{"compound": "Pt₃NiNb₈", "space_group": "I4mm", "method": "r²SCAN", "K0 [GPa]": 203}
{"compound": "strontium orthostannate (Sr₂SnO₄)", "space_group": "Cmce", "system": "vanadium incorporated on the Sr sublattice, 25% V doping", "method": "HSE06", "⟨dNN⟩ (dopant site, 8-fold coordination) [Å]": 2.323, "volume change per atom [%]": 1.341}